OH-terminated monoclinic HfO2(-111) (2.3 terminal and 2.3 bridging OH nm⁻²), reaction O-[C3H9Si]* + Ru(EtCp)2 → O-Ru(EtCp)* + [C3H9Si]EtCp (Ru(EtCp)2 = bis(ethylcyclopentadienyl)ruthenium) at a full inhibitor layer of (dimethylamino)trimethylsilane (bound by SiMe3(NMe2) + H* → SiC3H9* + C2H7N; 3.1 per nm²), less one molecule per cell,, 1.31 nm² of surface per supercell by HSE06-D3(BJ)//r2SCAN+rVV10 (remark: not checked against measurements; from a constrained structure, not a true saddle; the reference layer relaxed to a lower form) -> transition-state energy (relative to the separated reactants) 3.96 eV, activation barrier (from the adsorbed state) 4.76 eV
pristine W(110), reaction MoCl5 → MoCl4* + Cl* at a full inhibitor layer of butanal (bound by butanal → C4H7O* + ½ H2; 4.0 per nm²), less one molecule per cell,, 1.48 nm² of surface per supercell by r2SCAN+rVV10 (remark: not checked against measurements; other bonds change too; the inhibitors move aside, over an unknown barrier) -> transition-state energy (relative to the separated reactants) -3.88 eV, activation barrier (from the adsorbed state) 0.78 eV, shift of the transition-state energy by the inhibitor (inhibited less uninhibited surface, each at its best site) 2.88 eV, reaction energy (from the separated reactants to the adsorbed products) -3.86 eV
pristine (100) surface of TiN, reaction [C2H6N]* + RuCpEt(CO)2 → [C2H6N]Ru(C5H5)Et(CO)* + CO (RuCpEt(CO)2 = dicarbonyl(cyclopentadienyl)(ethyl)ruthenium) at a full inhibitor layer of bis(dimethylamino)dimethylsilane (bound by SiMe2(NMe2)2 → SiC4H12N* + C2H6N*; 1.1 per nm²), less one molecule per cell,, 1.78 nm² of surface per supercell by optB88-vdW//r2SCAN+rVV10 (remark: not checked against measurements; an unconfirmed saddle) -> transition-state energy (relative to the separated reactants) 1.19 eV, activation barrier (from the adsorbed state) 2.27 eV
bare cubic TaN(100), distorted, reaction Mo(C6H6)2 → C12H11Mo* + H* (by C-H scission, on the surface's metal atoms), 1.54 nm² cell by rev-vdW-DF2//r2SCAN+rVV10 (remark: r2SCAN+rVV10 missed its lab check on barriers; a structure isn't fully relaxed; its electronic state is in doubt; the ideal slab's distortion is peculiar to this cell; the saddle may be that of another motion) -> transition-state energy (relative to the separated reactants) 0.74 eV
wurtzite CoO(0001) with 5.7 bridging OH per nm² (a model of native cobalt oxide), reaction [C2H3O2]* + MoCl5 → Cl* + [C2H3O2]MoCl4* at a full inhibitor layer of acetic acid (bound by AcOH + OH* → C2H3O2* + H2O; 5.7 per nm²), 1.40 nm² of surface per supercell by rev-vdW-DF2//r2SCAN+rVV10 (remark: not checked against measurements; from a constrained structure, not a true saddle; its electronic state is in doubt; the top may be a constrained point on the way into the layer; this method nearly closes the oxide's gap) -> transition-state energy (relative to the separated reactants) 0.49 eV
hydroxylated hexagonal La2O3(0001) (10.0 OH/nm²), reaction O-H* + RuO4 → O-RuO3(OH)*, 1.20 nm² of surface per supercell by optB88-vdW//r2SCAN+rVV10 (remark: r2SCAN+rVV10 missed its lab check on barriers; the slab has a lower form; the surface has many forms, and lower ones may exist) -> transition-state energy (relative to the separated reactants) -0.44 eV
bare Cu(111), reaction HfCp(OMe)3 → Hf(C5H5)(OMe)2* + OMe* (HfCp(OMe)3 = (cyclopentadienyl)trimethoxohafnium) at a full inhibitor layer of acetylacetone (enol) (bound by Hacac → C5H7O2* + ½ H2; 2.7 per nm²), less one molecule per cell,, 1.48 nm² cell by r2SCAN+rVV10 (remark: not checked against measurements; a lower path may exist; the inhibitors move aside, over an unknown barrier) -> transition-state energy (relative to the separated reactants) -0.30 eV, activation barrier (from the adsorbed state) 0.63 eV, shift of the transition-state energy by the inhibitor (inhibited less uninhibited surface, each at its best site) 0.45 eV
amorphous MoO3 with an OH density of 4.1 nm⁻², as a model of native Mo oxide, reaction O-[C4H12NSi]* + HfCl4 → O-HfCl3* + [C4H12NSi]Cl at a full inhibitor layer of bis(dimethylamino)dimethylsilane (bound by SiMe2(NMe2)2 + H* → SiC4H12N* + C2H7N; 2.0 per nm²), less one molecule per cell,, 1.46 nm² of surface per supercell by rev-vdW-DF2//r2SCAN+rVV10 (remark: not checked against measurements; a surface atom is drawn up, over an unknown barrier; from a constrained structure, not a true saddle; one patch of a glass that a learned potential made; the reference layer relaxed to a lower form) -> transition-state energy (relative to the separated reactants) 0.73 eV, activation barrier (from the adsorbed state) 1.73 eV
methylated a-SiO2 (SiOCH model) with 2.8 Si-CH3 and 1.4 OH per nm², reaction O-H* + Si(OH)(OtBu)3 → O-Si(OH)(OtBu)2* + tBuOH (Si(OH)(OtBu)3 = tris(tert-butoxy)(hydroxy)silane) at a full inhibitor layer of (dimethylamino)trimethylsilane (bound by SiMe3(NMe2) + H* → SiC3H9* + C2H7N; 0.7 per nm²), 1.45 nm² of surface per supercell by ωB97M-V//r2SCAN+rVV10 (remark: not checked against measurements; one patch of a glass that a learned potential made; the slab may have a lower form) -> transition-state energy (relative to the separated reactants) 0.99 eV, activation barrier (from the adsorbed state) 2.03 eV, shift of the transition-state energy by the inhibitor (inhibited less uninhibited surface, each at its best site) 0.95 eV, reaction energy (from the separated reactants to the adsorbed products) -0.50 eV, reaction energy (from the separated reactants to the separated products) -0.04 eV
disordered RuO2 layer on Ru(0001), with 3.8 OH per nm² (a model of ruthenium's native oxide), reaction HfCp(OMe)3 → Hf(C5H5)(OMe)2* + OMe* (HfCp(OMe)3 = (cyclopentadienyl)trimethoxohafnium), 1.57 nm² cell by optB88-vdW//r2SCAN+rVV10 (remark: r2SCAN+rVV10 missed its lab check on barriers; its electronic state is in doubt; one patch of a glass that a learned potential made; the saddle may be that of another motion) -> transition-state energy (relative to the separated reactants) -0.77 eV
clean CoSi2(111) whose top three atomic planes are Si, Co and Si, in that order, reaction Hf(NMe2)4 → C8H23HfN4* + H* (by C-H scission; Hf(NMe2)4 = tetrakis(dimethylamido)hafnium) at a full inhibitor layer of butanethiol (bound by BuSH → C4H9S* + H*; 3.6 per nm²), 1.10 nm² of surface per supercell by r2SCAN+rVV10 (remark: not checked against measurements; from a constrained structure, not a true saddle) -> transition-state energy (relative to the separated reactants) 1.28 eV, activation barrier (from the adsorbed state) 2.13 eV, shift of the transition-state energy by the inhibitor (inhibited less uninhibited surface, each at its best site) 3.89 eV
pristine Ru(0001), reaction C4H11OSi* + H2 → SiMe3(OMe) + H* at a full inhibitor layer of methoxytrimethylsilane (bound by SiMe3(OMe) → SiC4H11O* + ½ H2; 2.5 per nm²), 1.57 nm² of surface per supercell by rev-vdW-DF2//r2SCAN+rVV10 (remark: r2SCAN+rVV10 missed its lab check on layers' densities and losses; a barrierless path may exist; a higher saddle may lie on the way; some of the layer's molecules broke further as it was packed) -> transition-state energy (relative to the separated reactants) 0.23 eV, largest barrier from a minimum on the path itself 1.07 eV